- antiperovskite Ca3SbN: r²SCAN+rVV10 mass density 3.77 g/cm^3, E_coh per atom 4.18 eV/atom
- ruthenium dioxide in P42/mnm, no. 136: PBE mass density 6.93 g/cm^3, decomposition energy (negative if stable) -422 meV per atom, E_coh per atom 5.36 eV/atom, DOS at E_F 0.59 per eV per atom [observed: density 7.1 g/cm³ (rutile), cohesive energy 5.02 eV per atom (heats of formation)]
- Ti2InN MAX phase: r²SCAN mass density 6.52 g/cm^3, decomposition energy (negative if stable) -52 meV per atom, E_coh per atom 5.35 eV/atom, DOS at E_F 0.56 per eV per atom [observed: density 6.54 g/cm³ (theoretical density from lattice parameters)]
- indium monotelluride-II: PBE mass density 6.47 g/cm^3, decomposition energy (negative if stable) 51 meV per atom, E_coh per atom 2.66 eV/atom, DOS at E_F 0.49 per eV per atom [observed: InTe (I4/mcm): density 6.29 g/cm³ (298 K)]